| crystal | symmetry | method | result |
|---|---|---|---|
| Sb$_{4}$(P$_{2}$Se$_{6}$)$_{3}$ | P2$_{1}$/c | a photodiode's simulation (drift-diffusion, with HSE06's gap and AMSET on r2SCAN's bands) | η × f$_{3dB}$ 0.00 GHz |
| K$_{2}$Cu$_{2}$ThS$_{4}$ | C2/m | a photodiode's simulation (drift-diffusion, with HSE06's gap and carriers and r2SCAN's spectrum) | η × f$_{3dB}$ 0.00 GHz; quantum efficiency η at λ = 850 nm 0.00 % |